Simulation summary

We ran HSE06 ΔSCF on r2SCAN+rVV10 geometries on a C atom (bonded to 3 H and O; one of 4 alike) of intact adsorbed Hf(OMe)4 on dried amorphous SiO2, with strained, exposed Si and 1.4 free OH per nm² (coverage 0.69 per nm²) (remark: not checked against measurements; one small patch, and a learned potential made the glass; the surface is metastable, as it has a lower form; at best metastable, as a reacted form is lower) and found that its shift in carbon 1s binding energy from that of C bonded to 3 H and O in vapor-phase hafnium tetramethoxide is 0.82 eV.
When the reaction Mo(NMe2)4 → C8H23MoN4* + H* (by C-H scission, on the surface's metal atoms; Mo(NMe2)4 = tetrakis(dimethylamido)molybdenum) at a full inhibitor layer of bis(dimethylamino)dimethylsilane (bound by SiMe2(NMe2)2 → SiC4H12N* + C2H6N*; 1.1 per nm²), less one molecule per cell, on clean (100) surface of TiN (in-plane cell area 1.78 nm²) is calculated with r2SCAN+rVV10, the q_Bader of the reacting Ti atom at the transition state is 1.82 e, the q_Bader of the reacting C atom at the transition state is 0.09 e and the q_Bader of the reacting H atom at the transition state is -0.22 e.
We ran r2SCAN+rVV10 on single Hf atom on freestanding 1T-PtS2 monolayer with two S vacancies at nearest sites on opposite faces (remark: not checked against measurements; may not be converged; the empty opening is metastable; a trap on the path costs more to leave; leaving the opening costs more) and found that its barrier to cross the sheet from its landing position is 0.22 eV.
When tricarbonyl(2,3-dimethylbutadiene)ruthenium adsorbed on a full inhibitor layer of bis(dimethylamino)dimethylsilane (bound by SiMe2(NMe2)2 → SiC6H17N2* + ½ H2; 1.9 per nm²), less one molecule per cell, on bare Ru(0001) (1.57 nm² cell, gas at 10 Pa) is calculated with transition-state theory on optB88-vdW//r2SCAN+rVV10 (remark: not checked against measurements; with estimated vibrations), the log10 of the equilibrium site occupancy (fraction of sites) by the intact molecule at 250 °C, neglecting reactions is 0.0.